Within rev-vdW-DF2, the reaction of adsorbed HI with adsorbed Cl to give adsorbed HCl and adsorbed I on Ru(0001) pre-covered with 7.9 Cl atoms per nm² (supercell area of 1.02 nm²) (remark: this method missed its lab check on clean surfaces' barriers; the barrier may be too high, as the path starts above the reactants' lowest state) is found to have an Ea,rev (from separately adsorbed products) of 1.26 eV.
Within r2SCAN+rVV10//rev-vdW-DF2, the surface reaction SiH₄(ads) → SiH₃(ads) + H(ads) on CoSi(100) (Co/Si termination, Co precoverage 20.5 nm⁻²) (supercell area of 1.17 nm²) (remark: the same calculation in rev-vdW-DF2 missed its lab check on clean surfaces' barriers; the energy of spin polarization is rev-vdW-DF2's; an adsorbed state may be short-lived; the barrier may be too low, as DFT didn't follow the whole path; the slab's lower magnetic state isn't used) is found to have an Ea,rev (from separately adsorbed products) of 1.30 eV.
SiH₄* decomposition to SiH₃* and H* on the (111) face of rhodium carrying 1.9 acetylacetonate groups per square nanometer (1.57 nm² cell, acac: acetylacetonate) was studied in r2SCAN+rVV10//rev-vdW-DF2 (remark: the same calculation in rev-vdW-DF2 missed its lab check on clean surfaces' barriers; an adsorbed state may be short-lived; the saddle is mainly another motion than the bond's breaking; the slab's lower magnetic state isn't used; the top lies below the separated reactants or products), where its Ea,rev (from separately adsorbed products) equals 2.32 eV.
Within optB88-vdW//rev-vdW-DF2, the reaction HCOOH* → COOH* + H* on Mo(110) precovered with 5.3 Cl per nm² (1.12 nm² cell) (remark: the same calculation in rev-vdW-DF2 missed its lab check on clean surfaces' barriers; the barrier may be too high, as the path starts above the reactants' lowest state; the layer rearranges into a higher form than its reference, and a lower one may exist) is found to have an Ea,rev (from separately adsorbed products) of 0.88 eV and a change in transition-state energy from the clean surface, with both energies relative to the gas of 0.59 eV.
Within RPBE//rev-vdW-DF2, *CH₄ → *CH₃ + *H on CH₃C*-precovered Ir(111), 5.8 CH₃C* nm⁻² (supercell area of 1.03 nm²) is found to have an Ea,rev (from separately adsorbed products) of 0.70 eV, a transition-state energy referenced to the vapour-phase reactant of 1.49 eV and a change in transition-state energy from the clean surface, with both energies relative to the gas of 0.49 eV.
Within optB88-vdW//rev-vdW-DF2, the reaction Sc(cyclo[CCHCHCHCH])* → Sc* + cyclo[CCHCHCHCH]* on Al/Sc-terminated Al3Sc(111) precovered with 10.3 N per nm² (supercell area of 1.16 nm²) (remark: the same calculation in rev-vdW-DF2 missed its lab check on clean surfaces' barriers; the surface itself rearranges; the barrier may be far too high, as the path may not begin at the reactant's lowest pose; the saddle has no imaginary mode on a rigid slab; the layer rearranges into a higher form than its reference, and a lower one may exist; may include a further rebuilding of the surface) is found to have an Ea,rev (from separately adsorbed products) of 1.31 eV.
Within r2SCAN+rVV10//rev-vdW-DF2, the dissociation of SiH₂Cl₂* into SiH₂Cl* and Cl* on the Si-terminated C54 TiSi₂(111) surface precovered with 8.8 Br atoms/nm² (supercell area of 1.36 nm²) (remark: the same calculation in rev-vdW-DF2 missed its lab check on clean surfaces' barriers; the surface itself rearranges; an adsorbed state may be short-lived; the layer has a lower arrangement that the search missed; counts from the reactant's rearranged layer; the top may be too high, as its layer is in a higher form than the reactant's; the search may have missed a lower arrangement of the layer; may include a further rebuilding of the surface; the layer is metastable; only an estimate, as no saddle converged) is found to have an Ea,rev (from separately adsorbed products) of 2.47 eV.
Within rev-vdW-DF2, the reaction Cu(acac)2* → Cu(acac)* + acac* on Al-terminated θ-CuAl2(001) precovered with 10.9 O per nm² (1.83 nm² cell, acac: acetylacetonate) (remark: this method missed its lab check on clean surfaces' barriers; the surface itself rearranges; a bond is so stretched that an adsorbate may be little more than its pieces; the layer rearranges into a higher form than its reference, and a lower one may exist; an adsorbed state may be short-lived; the layer has a lower arrangement that the search missed; counts from the reactant's rearranged layer; the top may be too high, as its layer is in a higher form than the reactant's; only an estimate, as no saddle converged; further bonds break past the saddle) is found to have an Ea,rev (from separately adsorbed products) of 2.02 eV.
Within RPBE//rev-vdW-DF2, the surface reaction CH₄(ads) → CH₃(ads) + H(ads) on NiAl(110) (Al/Ni termination, Al precoverage 12.8 nm⁻²) (supercell area of 0.94 nm²) (remark: the surface itself rearranges) is found to have an Ea,rev (from separately adsorbed products) of 1.46 eV.
Si₂Cl₆(ads) → SiCl₂SiCl₃(ads) + Cl(ads) on CoSi₂(111) (Si termination, Co precoverage 2.7 nm⁻²) (supercell area of 1.12 nm²) was studied in r2SCAN+rVV10//rev-vdW-DF2 (remark: the same calculation in rev-vdW-DF2 missed its lab check on clean surfaces' barriers; may include the slab's own magnetism; an adsorbate has partly split; DFT didn't follow the whole path; the saddle is mainly another motion than the bond's breaking), where its Ea,rev (from separately adsorbed products) equals 1.74 eV.
SiH₃Cl* dissociation into SiH₂Cl* and H* on the Si-terminated (112) surface of tetragonal MoSi₂ with 14.5 preadsorbed F atoms per nm² (supercell area of 1.24 nm²) was studied in optB88-vdW//rev-vdW-DF2 (remark: the same calculation in rev-vdW-DF2 missed its lab check on clean surfaces' barriers; the surface itself rearranges; the layer rearranges into a higher form than its reference, and a lower one may exist; the layer has a lower arrangement that the search missed; may include a further rebuilding of the surface), where its Ea,rev (from separately adsorbed products) equals 1.41 eV.